First-principles data

PBEsol on HSE06 geometries run on alpha-alumina, Hf incorporated on the Al sublattice (HfAl), charge 0, spin 1/2, about C3 symmetry, nucleus: Al with 6 O at 1.82 to 1.99 Å, 2.91 Å from the atom with the most spin, mean of 3 alike (remark: the isotropic part lacks core polarization) finished: isotropic component of the aluminum-27 hyperfine interaction = 27.0 MHz, b(²⁷Al) = (A∥ − A_iso)/2 = 0.40 MHz
r2SCAN on HSE06 geometries run on alpha-quartz silica (P3221), Al–F complex (Al_Si–F_i), charge -1, spin 1/2, about C1 symmetry, nucleus: Al with 4 O at 1.70 to 1.83 Å, part of the defect, 1.83 Å from the atom with the most spin (remark: the isotropic part lacks core polarization) finished: isotropic component of the aluminum-27 hyperfine interaction = -9.04 MHz, b(²⁷Al) = (A∥ − A_iso)/2 = 1.68 MHz
DD-PBE0 on HSE06 geometries run on w-aluminum nitride, Al on the N site (AlN), charge +3, spin 1/2, about C1 symmetry, nucleus: Al with 3 N at 1.79 to 1.94 Å and 1 Al at 2.31 Å, 2.31 Å from the atom with the most spin (remark: this charge is never the stable one; the isotropic part lacks core polarization) finished: isotropic component of the aluminum-27 hyperfine interaction = 111 MHz, b(²⁷Al) = (A∥ − A_iso)/2 = 22.8 MHz
DD-PBE0 on HSE06 geometries run on A-lanthanum oxide, Al incorporated on the La sublattice (AlLa), charge +1, spin 1/2, about Cs symmetry, nucleus: Al with 4 O at 1.80 to 1.81 Å, part of the defect, 3.39 Å from the atom with the most spin (remark: the isotropic part lacks core polarization) finished: isotropic component of the aluminum-27 hyperfine interaction = -1.64 MHz, b(²⁷Al) = (A∥ − A_iso)/2 = 0.50 MHz
r2SCAN on HSE06 geometries run on diamond cubic Si (Fd-3m), Al on Si's site next to Au on Si's site, charge +1, spin 1/2, about Cs symmetry, nucleus: Al with 3 Si at 2.42 to 2.44 Å and 1 Au at 2.56 Å, part of the defect, 3.98 Å from the atom with the most spin (remark: the isotropic part lacks core polarization) finished: isotropic component of the aluminum-27 hyperfine interaction = -9.87 MHz, b(²⁷Al) = (A∥ − A_iso)/2 = 1.66 MHz